Computed values

| Compound | Space group | Functional | Remark | Energy of mixing from ZrSn2S4Se2 and ZrPt2S4Se2 in the Cm structure [meV/atom] |
|---|---|---|---|---|
| ZrSnPtS₄Se₂ | No. 8 | SCAN+rVV10 | doubtful: the cell and its end members may not have kept one structure | 11.63 |